We ran r²SCAN on r²SCAN+rVV10 geometries on an F atom (in F4Mo; bonded to Mo) of reacted MoF6 (split into F4Mo (on Al and N) and 2 × F (on Al)) on clean AlN(10-10) (coverage 1.08 per nm²) (remark: other products may be lower) and found that its ground-state Bader charge of F is -0.52 e.
When an F atom (bonded to S; one of 5 alike) of intact adsorbed SF6 on hydroxylated monoclinic ZrO2(-111), with 4.5 bridging OH per nm² (coverage 0.75 per nm²) is calculated with r²SCAN on r²SCAN+rVV10 geometries, the ground-state Bader charge of F is -0.67 e and the full span of initial-state F 1s XPS shifts within the set of like atoms (highest − lowest) is 0.09 eV.
When an F atom (in F4W; bonded to W) of the adsorbed product of the step O-H* + O-WF5* → (O)2WF4* + HF (earlier: WF6 binds at O-H and loses F as HF) on amorphous InGaZnO₄ surface at a coverage of 6.9 OH per nm² (coverage 0.86 per nm²) is calculated with r²SCAN on r²SCAN+rVV10 geometries (remark: one small patch, and a learned potential made the glass; the surface is metastable, as it has a lower form; the product may have lower forms), the ground-state Bader charge of F is -0.61 e.
When an F atom (bonded to 3 Ta of the surface; one of 2 alike) of reacted MoF6 (split into F4Mo (on Ta) and 2 × F (on Ta)) on bare θ-TaN(0001), ending in Ta (coverage 1.12 per nm²) is calculated with r²SCAN on r²SCAN+rVV10 geometries (remark: the surface is metastable, as it has a lower form; other products may be lower), the ground-state Bader charge of F is -0.75 e, the QTAIM charge of F in the presence of the core hole, including the hole's charge is -0.07 e, the increase in the adsorbate's Bader electron population with the core hole (an overestimate of the charge transfer) is 0.41 and the full span of initial-state F 1s XPS shifts within the set of like atoms (highest − lowest) is 0.13 eV.
We ran r²SCAN on r²SCAN+rVV10 geometries on a surface F atom (bonded to Ga, and to Hf of the adsorbate; level with the adsorbate-free surface's top heavy atom) beside reacted HfCl4 (turned into Cl4FHf (with F from the slab, on F and Ga)) on GaN(10-10), with one F on each top Ga and one H on each top N (coverage 1.01 per nm²) (remark: other products may be lower) and found that its ground-state Bader charge of F is -0.77 e and its QTAIM charge of F in the presence of the core hole, including the hole's charge is -0.03 e.
We ran r²SCAN on r²SCAN+rVV10 geometries on an F atom (bonded to 3 Y of the surface) of reacted MoF6 (split into F5Mo (on O and Y) and F (on Y)) on (111)-oriented bixbyite Y₂O₃ with a bare surface (coverage 0.52 per nm²) (remark: other products may be lower) and found that its ground-state Bader charge of F is -0.85 e, its QTAIM charge of F in the presence of the core hole, including the hole's charge is -0.04 e and its increase in the adsorbate's Bader electron population with the core hole (an overestimate of the charge transfer) is 0.15.
We ran DFT-r2SCAN on an added F atom (bonded to 2 Hf at 2.17 to 2.24 Å and 1 W at 2.20 Å; 2.1 Å into the orthorhombic Hf0.5Zr0.5O2 from the electrode's outer plane that the polarization points towards) at F on O's site (2.1 Å into the orthorhombic Hf0.5Zr0.5O2 from the electrode's outer plane that the polarization points towards) in a stack of orthorhombic Hf0.5Zr0.5O2 between W(001) electrodes (remark: one small model of the interface) and found that its ground-state Bader charge of F is -0.83 e and its electron gain Δn at the core-hole site (bands within ~1 eV of EF) is -0.01.